HSE06 ΔSCF on r²SCAN+rVV10 geometries run on OH-terminated m-HfO2(-111) (terminal OH: 2.3 nm⁻², bridging OH: 2.3 nm⁻²), surface Hf atom (bonded to 6 O, and to Cl of the adsorbate; 1.6 Å below the adsorbate-free surface's top heavy atom; one of 3 alike) beside reacted Si2Cl6 (split into Cl5Si2 (on Hf and O) and Cl (on Hf)), at a coverage of 0.76/nm² (remark: its lab check passed, but had no case like this; its calibration, in a metal, may not carry over; other products may be lower; less sure for a transition metal in a compound) finished: Hf 4f7/2 binding energy (referenced to the vacuum level of the adsorbate-free surface, calibrated to one measured line) = 21.54 eV
HSE06 ΔSCF on r²SCAN+rVV10 geometries run on non-crystalline SiO2 carrying 4.1 Si-CH3 terminations per nm² of surface, Hf atom (bonded to 4 Br, and to 2 O of the surface) of intact adsorbed HfBr4, at a coverage of 0.69/nm² (remark: its lab check passed, but had no case like this; one small patch, and a learned potential made the glass; its calibration, in a metal, may not carry over; less sure for a transition metal in a compound) finished: Hf 4f7/2 binding energy (referenced to the vacuum level of the adsorbate-free surface, calibrated to one measured line) = 22.07 eV